Computed values

When AuInO (Cmme) (-1% biaxial strain in the (100) plane) is calculated with DFT-PBEsol, the volume is 19.6 Å³/atom. When KOTeTi (Pmm2) (+2% biaxial strain in the (010) plane) is calculated with DFT-PBE, the volume is 28.1 Å³/atom. We ran DFT-PBEsol on ordered Si0.125Ge0.875 (P-43m) and found that its volume is 22.7 Å³/atom. We ran DFT-PBE on ordered Zr0.5Hf0.5N (Pmmn) and found that its volume is 11.9 Å³/atom.